First-principles data

monoclinic SnCsFBr2 [#11]
functional: DFT (LDA)
electron effective mass m*: 0.46 m_e

rhombohedral Al2InSc4N7 [#160]
functional: DFT-PBEsol
electron effective mass m*: 0.45 m_e

orthorhombic Sr5BaSi2O10 [#42]
functional: SG4
electron effective mass m*: 0.41 m_e

Cd2MgZn3O6 [P1]
functional: r2SCAN+D3(BJ)
electron effective mass m*: 0.18 m_e

trigonal B6As5N [#157]
functional: DFT (r2SCAN)
electron effective mass m*: 0.32 m_e

Li2PbGeTeS2Se [Cm]
functional: optB88-vdW
electron effective mass m*: 0.37 m_e

tetragonal Sr2Cs2PAs [#99]
functional: PBEsol+D3(BJ)
electron effective mass m*: 0.24 m_e

BeHgZn2S4 [I-42m]
functional: DFT-PBEsol
electron effective mass m*: 0.20 m_e

Pb3Mg2S3Se2 [R3m]
functional: DFT (r2SCAN)
electron effective mass m*: 0.31 m_e

trigonal HgPbS2 [#156]
functional: HISS
electron effective mass m*: 0.23 m_e

InAl2NP2 [Imm2]
functional: DFT-PBEsol
electron effective mass m*: 0.16 m_e

triclinic B2Al2NAs2P [#1]
functional: DFT (r2SCAN)
electron effective mass m*: 0.28 m_e

trigonal TiSn4S4Se6 [#156]
functional: rVV10
remark: doubtful: the gap is so narrow that the bands may be inverted
electron effective mass m*: 0.59 m_e

orthorhombic ZnBa2O3 [#36]
functional: TASK
electron effective mass m*: 0.51 m_e

TaNbO2I6 [Cm]
functional: DFT-PBEsol
remark: doubtful
electron effective mass m*: 6.40 m_e

monoclinic As2OSe2 [#12]
functional: HSE06+D3(BJ)
electron effective mass m*: 0.36 m_e

tetragonal CoCdS2 [#115]
functional: LAK
remark: not the ground state
electron effective mass m*: 1.05 m_e

monoclinic Sn2ZnPb3S6 [#12]
functional: DFT (r2SCAN)
electron effective mass m*: 0.17 m_e

orthorhombic InAlMgSe4 [#74]
functional: DFT-PBEsol
electron effective mass m*: 0.34 m_e

InGaSSe [Cm]
functional: DFT (LDA)
remark: doubtful: it relaxed to a cell whose proportions differ from the given one's by over 8%
electron effective mass m*: 0.21 m_e

tetragonal Zn4CaS5 [#119]
functional: DFT (r2SCAN)
electron effective mass m*: 0.23 m_e

trigonal IrCdRbBr6 [#149]
functional: TM
electron effective mass m*: 2.36 m_e

orthorhombic ZnSrBaP2 [#36]
functional: DFT-PBEsol
electron effective mass m*: 0.33 m_e

monoclinic Ca4PAsBr2 [#10]
functional: DFT (r2SCAN)
remark: doubtful
electron effective mass m*: 0.47 m_e